Compound	Space group	Method	Density of states within about 0.2 eV of the Fermi level [states/eV per atom]
Ti$_4$RuAlN$_2$	No. 187	r2SCAN	0.559